First-principles data

Q: What does r2SCAN meta-GGA give for the Ir_Cu + C_i defect complex in cubic Cu (Fm-3m) (3.16 Å pair in a 108-site cell, 3 host atoms common to both first shells, C–Cu coordination number 6)?
A: The change in the relaxation volume on pairing is -0.4 Å³, the largest displacement of a host atom is 0.13 Å, the Bader charge of Ir is -0.66 e, the shortest Ir-Cu distance is 2.53 Å, the displacement of Ir off the lattice site is 0.06 Å and the Bader charge of C is -0.91 e.

Task: estimate the r2SCAN meta-GGA result for the Cu-Cu pair (Cu on Ru's site) in Ru (P63/mmc) (96-site supercell, 2.63 Å apart, on lattice sites 2.65 Å apart, sharing 4 host neighbours).
Answer: change in the relaxation volume on pairing -0.1 Å³, largest displacement of a host atom 0.02 Å, Bader charge of Cu 0.06 e, shortest Cu-Ru distance 2.64 Å and displacement of Cu off the lattice site 0.01 Å

Task: estimate the r2SCAN meta-GGA result for the N-O pair (both atoms off-center substitutionals on Ni sites) in orthorhombic NiSi (Pnma) (MnP-type lattice, 96-site supercell, 2.67 Å apart on sites 3.85 Å apart, with 1 host neighbour(s) in common, N next to 3 Si and 1 Ni, O next to 3 Si).
Answer: change in the relaxation volume on pairing -0.2 Å³, largest displacement of a host atom 0.46 Å, Bader charge of N -2.20 e, shortest N-Si distance 1.78 Å, displacement of N off the lattice site 1.04 Å and Bader charge of O -1.73 e

Task: estimate the r2SCAN meta-GGA result for the Cu_Mo–S_Mo defect pair in cubic Mo (Im-3m) (108-site supercell, pair separation 3.06 Å, lattice-site separation 3.15 Å, 4 common host neighbors).
Answer: change in the relaxation volume on pairing -0.2 Å³, largest displacement of a host atom 0.06 Å, Bader charge of Cu -0.40 e, shortest Cu-Mo distance 2.67 Å, displacement of Cu off the lattice site 0.17 Å and Bader charge of S -1.05 e